Calculated properties

r2SCAN with HSE06 band edges gives the H interstitial in TeO₂ in Fdd2 a (+/-) defect level above the top of the valence band of 3.02 eV and a (+/-) defect level below the bottom of the conduction band of 1.39 eV.
r2SCAN predicts that the Heusler AlZrCo₂ (100) surface (top layer 2 Co, then ZrAl and, on the other side, top layer ZrAl, then 2 Co) has a mean surface energy γ of 2.54 J/m² and a half the trace of the mean surface stress tensor (tensile positive) of 2.8 N/m.